First-principles data

formula, case, functional, remark, fluorine Bader charge [e]
TiN(001)/m-ZrO2(010)/TiN(001) stack with 5.5 excess O nm⁻² and an interstitial F, "in the electrode, 2.4 Å from interface 1, 9.2×10¹³ cm⁻²", PBEsol, one site in one model; the defect moves or rebonds away from this site, -0.84